Calculated properties

| formula | symmetry | functional | result |
|---|---|---|---|
| Sr$_{2}$YAlTe$_{5}$ | Cmc2$_{1}$ | r2SCAN+rVV10 | average Bader volume of Sr 20.7 Å3; average Bader volume of Y 16.4 Å3; average Bader volume of Al 8.4 Å3; average Bader volume of Te 46.3 Å3 |
| Tl$_{2}$AgBrCl$_{2}$ | Cmcm | r2SCAN+rVV10 | average Bader volume of Tl 33.5 Å3; average Bader volume of Ag 23.0 Å3; average Bader volume of Br 35.8 Å3; average Bader volume of Cl 30.4 Å3 |
| Ba$_{3}$GeN | C2/m | r2SCAN+rVV10 | average Bader volume of Ba 31.5 Å3; average Bader volume of Ge 49.4 Å3; average Bader volume of N 20.8 Å3 |
| Nb$_{2}$FeRuSb$_{2}$ | Pm | r²SCAN | average Bader volume of Nb 15.4 Å3; average Bader volume of Fe 14.4 Å3; average Bader volume of Ru 19.7 Å3; average Bader volume of Sb 22.9 Å3 |
| Mg$_{2}$CuGa$_{8}$ | P4/mmm | r²SCAN | average Bader volume of Mg 6.2 Å3; average Bader volume of Cu 14.3 Å3; average Bader volume of Ga 20.5 Å3 |
| CoB | Cmcm | r²SCAN | average Bader volume of Co 8.7 Å3; average Bader volume of B 6.5 Å3 |
| YPdAs | P6$_{3}$mc | r²SCAN | average Bader volume of Y 15.1 Å3; average Bader volume of Pd 21.3 Å3; average Bader volume of As 23.3 Å3 |
| CsRb$_{2}$PbBr$_{5}$ | Immm | r2SCAN+rVV10 | average Bader volume of Cs 44.4 Å3; average Bader volume of Rb 29.8 Å3; average Bader volume of Pb 23.6 Å3; average Bader volume of Br 44.7 Å3 |
| V2ReRu | P4/mmm | r²SCAN | average Bader volume of V 9.1 Å3; average Bader volume of Re 18.4 Å3; average Bader volume of Ru 17.7 Å3 |
| SrCa$_{14}$La | P4/mmm | r²SCAN | average Bader volume of Sr 32.8 Å3; average Bader volume of Ca 39.4 Å3; average Bader volume of La 117.2 Å3 |
| ErHg$_{3}$ | P6$_{3}$/mmc | r²SCAN | average Bader volume of Er 16.4 Å3; average Bader volume of Hg 25.0 Å3 |
| Ca2YPd3 | Cmmm | r²SCAN | average Bader volume of Ca 13.7 Å3; average Bader volume of Y 15.2 Å3; average Bader volume of Pd 28.9 Å3 |